Calculated properties

With r²SCAN, we obtain for V6MnIn (Pm-3) a CIE 1976 lightness of 82, an a* value of 2, a b* coordinate in CIELAB colour space of 4 and a metric chroma C*ab of 4.

With r²SCAN, we obtain for Ta4SiB (P4/mcc) a CIE 1976 lightness of 77, an a* value of 1, a b* coordinate in CIELAB colour space of 2 and a metric chroma C*ab of 2.

Calculations on cubic perovskite BaRuO3 (Pm-3m) with r²SCAN yield a CIE 1976 lightness of 44, an a* value of 0.00, a b* coordinate in CIELAB colour space of -20 and a metric chroma C*ab of 20.

With r²SCAN, we obtain for Sc2MgRuC (P4/mmm) a CIE 1976 lightness of 77, an a* value of 1, a b* coordinate in CIELAB colour space of 2 and a metric chroma C*ab of 3.

Calculations on Sc2Cu3Ga (R-3m) with r²SCAN yield a CIE 1976 lightness of 78, an a* value of -1, a b* coordinate in CIELAB colour space of 12 and a metric chroma C*ab of 12.

Calculations on SrIr4Ga6 (P-6m2) with r²SCAN yield a CIE 1976 lightness of 81, an a* value of 1, a b* coordinate in CIELAB colour space of 2 and a metric chroma C*ab of 2.

Calculations on ZrCu2Ga2 (I4/mmm) with r²SCAN yield a CIE 1976 lightness of 74, an a* value of 1, a b* coordinate in CIELAB colour space of 8 and a metric chroma C*ab of 8.

Calculations on Ba2Ag6ZnGa (R-3m) with r²SCAN yield a CIE 1976 lightness of 84, an a* value of -2, a b* coordinate in CIELAB colour space of 12 and a metric chroma C*ab of 12.

With r²SCAN, we obtain for SrCu5Ga2 (Immm) a CIE 1976 lightness of 89, an a* value of 1, a b* coordinate in CIELAB colour space of 15 and a metric chroma C*ab of 15.

Calculations on MgCu4Zn8 (I4/mmm) with r²SCAN yield a CIE 1976 lightness of 91, an a* value of -1, a b* coordinate in CIELAB colour space of 4 and a metric chroma C*ab of 4.

With r²SCAN, we obtain for Cu2Si2As3P (C2) a CIE 1976 lightness of 50, an a* value of 6, a b* coordinate in CIELAB colour space of -21 and a metric chroma C*ab of 22.

Calculations on Hf3TaGa2 (Fmm2) with r²SCAN yield a CIE 1976 lightness of 74, an a* value of 4, a b* coordinate in CIELAB colour space of -1 and a metric chroma C*ab of 4.